Computed values

compound	case	method	remark	ω_max of the defect (harmonic, host fixed) [1/cm]	Bader charge of that F [e]
fluorine substituting for oxygen in amorphous InGaZnO4	charge -1, as a fluoride ion, with two electrons trapped near it, with F bonded to Ga at 2.11 Å, In at 2.27 Å, In at 2.44 Å, In at 2.48 Å	DFT (r2SCAN)	a learned potential made the glass; in a larger cell the conduction band may take its electrons	305	-0.82